DFT results

tetragonal NiAl2 in No. 139 was studied in DFT (PBEsol) (remark: without LO-TO splitting), where its highest phonon wavenumber at q = 0 (without LO–TO splitting) equals 453 cm^-1.